PET-OMat-S (machine-learned potential) gives BiMnO3 (R3) (remark: not the ground state) a lowest zone-center optical phonon frequency (negative if imaginary) of 81.63 cm⁻¹.
PBEsol gives YScN2 (P4/mmm) (-4.5% strain along the [100] axis, no transverse cell relaxation) a lowest zone-center optical phonon frequency (negative if imaginary) of -177.0 cm⁻¹.
PBE predicts that ZrSiO4 (Cmmm) has a lowest zone-center optical phonon frequency (negative if imaginary) of 144.3 cm⁻¹.
SevenNet-l3i5 (machine-learned potential) gives BaPbSn2O6 (P4/mmm) a lowest zone-center optical phonon frequency (negative if imaginary) of -81.17 cm⁻¹.
PET-OMat-S (machine-learned potential) gives NiCuAl2 (P4mm) a lowest zone-center optical phonon frequency (negative if imaginary) of 150.9 cm⁻¹.
PBEsol gives L10 PtNi (external pressure of 8 GPa) a lowest zone-center optical phonon frequency (negative if imaginary) of 207.2 cm⁻¹.
SevenNet-l3i5 (machine-learned potential) predicts that ordered PbHf0.5Ti0.5O3 (Fm-3m) has a lowest zone-center optical phonon frequency (negative if imaginary) of -118.8 cm⁻¹.
PBE gives hcp Ir a lowest zone-center optical phonon frequency (negative if imaginary) of 119.5 cm⁻¹.
LDA predicts that Li2NaSb (Fm-3m) (at the lattice parameters of Li2NaBi) has a lowest zone-center optical phonon frequency (negative if imaginary) of 126.5 cm⁻¹.
rev-vdW-DF2 predicts that ordered W0.5Mo0.5O2 (P-6m2) has a lowest zone-center optical phonon frequency (negative if imaginary) of 23.81 cm⁻¹.
PBEsol predicts that GeSe2 (I-42d) has a lowest zone-center optical phonon frequency (negative if imaginary) of 42.05 cm⁻¹.
SevenNet-0 (machine-learned potential) predicts that ordered Sn0.5Si0.5O2 (Pnc2) (remark: doubtful: it relaxed to a cell whose proportions differ from the given one's by over 8%) has a lowest zone-center optical phonon frequency (negative if imaginary) of 131.9 cm⁻¹.